First-principles data

r2SCAN on HSE06 geometries gives Hf on La's site next to Sr on La's site in hexagonal La2O3 in P-3m1 (charge +1, spin 1/2, about C1 symmetry, nucleus: O with 1 O at 2.42 Å and 5 La at 2.66 to 2.81 Å, with the most spin) (remark: a lower, rearranged state exists) an eQV_zz/h at the ¹⁷O nucleus of -11.7 MHz and a N↑ − N↓ in the atom's Voronoi cell of 0.684 electrons. DD-PBE0 on HSE06 geometries predicts that the P_{Si}-P_{Ge} associate in zinc-blende SiGe (an ordered alloy, charge +1, spin 1/2, about C3v symmetry, nucleus: Si with 1 P at 2.30 Å and 3 Ge at 2.40 to 2.42 Å, 4.03 Å from the atom with the most spin, mean of 3 alike) has a N↑ − N↓ in the atom's Voronoi cell of 0.021 electrons. ωB97M-V//ωB97X-D3(BJ) gives gaseous TePh2 (name: diphenyltellurium) a change in cation energy upon geometry optimization from the neutral structure of -0.12 eV. r2SCAN+rVV10//rev-vdW-DF2 gives the reaction of adsorbed H₂O with adsorbed Br to form adsorbed HBr and adsorbed OH on the Si-terminated (110) facet of Mo₅Si₃ (remark: not checked against measurements) a ΔE_r (each adsorbed species calculated separately) of 1.03 eV. r2SCAN+rVV10 predicts that an unsupported 8-cation-layer HfO₂ (201) slab cleaved from the antipolar Pbca phase (H₂O adsorbed on both surfaces at 6 per 74 Å² each, indexed to lattice parameters 10.0, 5.2 and 5.0 Å) (remark: not checked against measurements) has a layer-averaged bond length for cation layer 1 (layer 1 outermost, both faces averaged) of 2.106 Å, a layer-averaged bond length for cation layer 2 (layer 1 outermost, both faces averaged) of 2.133 Å, a layer-averaged bond length for cation layer 3 (layer 1 outermost, both faces averaged) of 2.132 Å and a layer-averaged bond length for cation layer 4 (layer 1 outermost, both faces averaged) of 2.133 Å. RPBE//r2SCAN+rVV10 predicts that the reaction H2O(g) → O(surface) + H2(g) on initially unpassivated GaAs(110) with oxygen adsorbed to an areal density of 17.7 atoms/nm² (1.35 nm² surface cell) (remark: r2SCAN+rVV10 missed its lab check on metals; a rebuilt layer, which a real surface needn't reach) has a mean ΔE_rxn from zero up to this coverage of 0.38 eV. DFT-PBEsol predicts that the band of the Sn-H stretch of SnH bonded to three Si (one mode per cell) at the reacting site before the step H* + H* → H2(g) (at neighbouring atoms of two dimers in one row (Si-H and Sn-H)) on H-terminated Si(001)-(2×1) (cell area 2.4 nm²) (remark: not checked against measurements) has an IR intensity per cell from the dynamic dipole normal to the surface of 36 km/mol. r2SCAN on HSE06 geometries predicts that the Nᵢ-Si_{Al} associate in AlN (charge +1, spin 1/2, about Cs symmetry, nucleus: N with 1 N at 1.35 Å and 3 Al at 1.88 to 1.96 Å, 1.35 Å from the atom with the most spin) (remark: in a test radical the isotropic part was over 25% off the all-electron value) has an isotropic part of the nitrogen-14 hyperfine tensor of 17.4 MHz and a dipolar hyperfine coupling T of ¹⁴N (A∥ = A_iso + 2T) of 18.1 MHz. PBE0-D3(BJ)//ωB97X-D3(BJ) predicts that the gas-phase oxygen transfer Cu(acac) + N2O → CuO(acac) + N2 (acac: acetylacetonate) (remark: the same calculation in ωB97M-V missed its lab check on transition metals' reaction enthalpies) has a Δ_rH(298 K) of -38.4 kJ/mol. PBEsol ΔSCF on r2SCAN+rVV10 geometries gives an O atom (bonded to C and Si, and to Ti of the surface; O-C 1.42 Å, O-Si 1.78 Å, O-surface Ti 2.10 Å; one of 2 alike) of intact adsorbed Si(OEt)4 on bare TiN(100) surface (adsorbed at a surface density of 0.86 × 10¹⁴ per cm²) (remark: not checked against measurements; the hole is probably overscreened in this small cell) a core-level O 1s binding-energy shift (relative to O bonded to C and Si in gaseous Si(OEt)4, after adding the adsorbate-free surface's work function) of -1.91 eV. CCSD(T) with measured sublimation enthalpies and rev-vdW-DF2's formation energy of the solid gives the reaction Ru(tmm)(CO)3(g) + AlH(CH3)2(g) → RuAl(s) + 2 CH3CCH(g) + 3 CO(g) + 5/2 H2(g) (tmm: trimethylenemethane) a Δ_rH(298 K) of 3.20 eV. DFT-PBEsol predicts that Y-substituted perovskite BaTiO₃ (1 Y_Ti + 1 H_i per 8 f.u.) (most stable configuration found, fully relaxed, P1 symmetry, pseudocubic a ≤ b ≤ c) (remark: not checked against measurements; includes local shifts around the defects) has a polar displacement parallel to a averaged over titanium sites of 0.006 Å, a mean Ti polar displacement along the b axis of 0.108 Å and a mean Ti polar displacement along the c axis of 0.175 Å. r2SCAN with semicore states gives an In atom (bonded to 6 O at 2.09 to 2.51 Å) in am-In₂O₃ (pristine, quenched model 7) (remark: such values missed their lab check, which had only other elements; a learned potential made the glass) a C_Q (e²qQ/h) of ¹¹⁵In of 304 MHz. HSE06 at r2SCAN's lattice gives the Ga_{Zr}-C_{O} associate in monoclinic ZrO₂ in P2₁/c (charge state +2, 3-fold coordinated O site, C1 symmetry) an average C–O bond length over 2 bonds to the defect C of 1.331 Å. DFT-r2SCAN predicts that Sn on Pt's site in PtAl2 in Fm-3m (rich limits set by the pure elements or spontaneous vacancies, ignoring other compounds) (remark: not checked against measurements) has a solution energy of Sn under Pt-rich conditions, relative to bulk Sn of 2.83 eV and a solution energy of Sn under Al-rich conditions, relative to bulk Sn of -0.07 eV. r2SCAN+rVV10 gives the band of the bend of OH bonded to In and Zn (the higher in wavenumber of 2 such; one mode per cell) at the reacting site after the step O-H* + O-SiH2(NEt2)* → (O)2SiH2* + HNEt2 (earlier: SiH2(NEt2)2 binds at O-H and loses NEt2 as HNEt2) on amorphous InGaZnO₄ with 6.9 OH/nm² (cell area 1.2 nm²) (remark: not checked against measurements; one small patch, and a learned potential made the glass; the product may have lower forms) an IR intensity per cell from the dynamic dipole normal to the surface of 1.0 km/mol. r2SCAN+rVV10 on rev-vdW-DF2 geometries gives an ordered monolayer of the thiol C6HF5S (R-SH → RS* + H*, R = pentafluorophenyl, H* on a surface anion) on bare wurtzite ZnO(101̄0) (2.98 × 10¹⁴ molecules/cm², 1 per cell) (remark: this kind of calculation missed its lab check; such changes were mostly too negative) a WF shift vs. uncoated substrate (flat-band vacuum-level step) of 0.30 eV. HISS gives an As_{Al} center in alpha-Al₂O₃ in R3̄c (net spin moment: 0 μB for charge 0, 1 μB for charge -1) (remark: this method missed its lab check) an E(0/-1) - E_VBM of 6.57 eV and an E_CBM - E(0/-1) of 2.88 eV. HSE06 (partly with r2SCAN force constants) + T-matrix gives an Al_{C} center in 4H-SiC in P6₃mc (4H structure, defect on C_h with net charge +1 and 2 unpaired electrons) (remark: not checked against measurements; the defect's scattering is probably a little low; a charged defect's resonance can depend on the cell's size; leaves out scattering by the defect's spin or reorientation; from a small supercell, whose images affect the defect strongly) a ν_res, lowest resonant scattering frequency of phonons, sharp or broad, from phase shifts of 4.7 THz. LAK on r2SCAN geometries predicts that an O atom (bonded to 1 In and 3 Zn; to 1 In and 2 Zn without the defect; 3.93 Å from the defect) at interstitial H (charge +1; as a hydroxyl; nearest metals Zn at 2.2 Å, Zn at 2.3 Å, Zn at 2.5 Å, Zn at 2.7 Å and Zn at 2.7 Å) in non-crystalline In-Zn oxide of metal composition In:Zn = 1:3 (remark: such values missed their lab check; a learned potential made the glass) has a ¹⁷O C_Q of 3.52 MHz. RPBE on rescaled r2SCAN geometries predicts that cleavage along the (0001) plane of Ti₂AlN in P6₃/mmc (MAX phase, separated at the Ti–Al interplanar gap (2.24 Å)) (remark: not checked against measurements) has a Griffith work of fracture after relaxation in a 1×1 in-plane cell (both fracture surfaces together) of 4.13 J/m^2, an unrelaxed cleavage energy (total for both faces) of 4.15 J/m^2 and a σ_max of the rigid traction–separation curve (estimated at the r²SCAN peak position) of 25.4 GPa. RPBE ΔSCF on r2SCAN+rVV10 geometries predicts that a C atom (in C4H9S; bonded to 3 H and C) of reacted BuSH (split into C4H9S (on Si) and H (on Si)) on bare NiSi(010), in the setting Pnma, whose b is the shortest axis (coverage 0.89 per nm²) (remark: not checked against measurements; the thin slab distorts; the surface is metastable, as it has a lower form; other products may be lower; the hole is probably overscreened in this small cell) has a core-level C 1s binding-energy shift (relative to C bonded to 3 H and C in gaseous BuSH, after adding the adsorbate-free surface's work function) of -0.85 eV. DFT-r2SCAN predicts that interfacial Ru in the Rh(111)/N-TiN(111) coincidence interface (N-terminated TiN) (most stable solute position, Γ = 1/1.00 atoms/nm², 16:13 interface supercell, twisted by 13.9°, TiN lattice strained -0.4% and -0.4%) (remark: an idealized interface, with no sites tried inside the TiN) has a shortest Ru-Rh distance from the solute of 2.64 Å, a Bader partial charge of the Ru impurity atom of 0.28 e and a Ru solute Voronoi volume of 13.4 Å^3. r2SCAN molecular dynamics predicts that one impact of a neutral 25 eV He atom on rearranged form of amorphous Si3N4 with NH2 and NH (incident along the normal, aimed at a point 0.1 Å from the highest Si atom, on a line that passes 0.60 Å from H 0.7 Å above the top and 0.66 Å from N at the top, slab at 0 K) (remark: not checked against measurements; one trajectory, not a mean; a learned potential made the glass) has a KE of reflected He of 15.22 eV, a kinetic energy of reflected helium normalised to its impact energy (E/E_0) of 60.9 %, an exit angle of the scattered He from the surface normal of 81 deg and a total scattering angle of reflected He with respect to the incident beam direction of 99 deg. LAK on r2SCAN geometries gives an O atom (bonded to 1 In, 1 Ga and 1 Zn; 2.41 Å from the defect) at an O vacancy with two H 2.2 and 4.7 Å away (charge +2; as one H on metal and a hydroxyl; the missing O was bonded to 2 In, 1 Ga and 1 Zn; the metals nearest to the vacant site are Zn at 2.0 Å, Ga at 2.1 Å, In at 2.5 Å, In at 2.9 Å and Ga at 3.2 Å) in amorphous In-Ga-Zn-O (In:Ga:Zn = 1:2:1) (remark: such values missed their lab check; a learned potential made the glass) a ¹⁷O C_Q of 5.22 MHz. r2SCAN+rVV10 predicts that one H2 molecule in Sc₂O₃ in non-crystalline form (at one cell's bottleneck, in a ring of 4 Sc and 4 O atoms, centred 1.6 Å from the nearest atom of the undisturbed glass, closest contact H to O 1.69 Å) (remark: not checked against measurements; a learned potential made the glass; for the intact gas, which may also react with the glass; the top is approximate, as no saddle converged) has a permeation energy barrier ΔE_perm (top of the easiest pathway through the glass, with the free gas as zero) of 1.48 eV, a diffusion barrier (highest point on the lowest-barrier path through the glass, relative to the lowest-energy site) of 1.07 eV and a zero-point energy correction to the permeation barrier of 0.20 eV. ωB97X-D3(BJ) gives the transition state of the gas-phase ligand exchange Sc(MeCp)3 + AlCl3 → Sc(MeCp)2Cl + Al(MeCp)Cl2 (singlet path, step 1 of 2) an Al–C distance (bond formed in the reaction) of 2.06 Å and an Al-C MBO (bond formed on reaction) of 0.79. r2SCAN with semicore states gives an O atom (bonded to 2 In and 2 Ga at 1.94 to 2.37 Å) in amorphous In-Ga-Zn-O (In:Ga:Zn = 2:3:1) (pristine, quenched model 8) (remark: such values missed their lab check; a learned potential made the glass) a ¹⁷O C_Q of 1.77 MHz. DFT-r2SCAN gives Si on As's site next to interstitial H in cubic BAs in F-43m (charge 0, Cs symmetry, local vibrational mode: the 9th highest of 9, in a phonon gap) (remark: its lab check passed, but had no case like this) a Δω_harm (²⁸Si→³⁰Si at defect Si) of -5.2 cm^-1. RPBE on rescaled r2SCAN geometries predicts that a suspended (111)-oriented film, 3.08 nm in thickness, of Rh in Fm3̄m (14 atomic planes, ordered array of 8 O adatoms per nm² on the upper surface, at 300 K, current flow in the [101̄] direction) (remark: not checked against measurements) has a ballistic conductance divided by width (G_b/W) of 60.3 G₀/nm, a ballistic conductance per unit area of 1.50 ×10¹⁵ S/m², a specific ballistic conductance (G/A) divided by its bulk value of 0.664 and a conductivity relative to bulk at the same constant relaxation time of 0.469. PBEsol ΔSCF on r2SCAN+rVV10 geometries gives a C atom (bonded to 2 H, O and C; one of 4 alike) of intact adsorbed Si(OEt)4 on bare MgO(100) surface (adsorbed at a surface density of 0.71 × 10¹⁴ per cm²) (remark: its lab check passed, but had no case like this) a C 1s BE (vs. E_vac of the adsorbate-free surface, one-point calibration to experiment) of 290.93 eV. r2SCAN+rVV10 on rev-vdW-DF2 geometries predicts that an ordered monolayer of the carboxylic acid C12H22O2 (R-COOH → RCOO* + ½ H2, R = undec-10-enyl) on bare Mo(110) (4.09 molecules per nm², 2 per cell) (remark: not checked against measurements; a carboxylate has bent over, and binds through its carbon too) has a grafting energy per molecule from the vapour onto the ungrafted surface (favourable when negative) of -3.28 eV.